Calculated properties

Calculations on Al8Pt4MoTaTi2 (Fmm2) with AM05 (remark: doubtful: it includes the strain energy of another functional's geometry) yield a mixing energy relative to TiMoPt2Al4 and TiTaPt2Al4 in the Pmm2 structure of 1.607 meV/atom.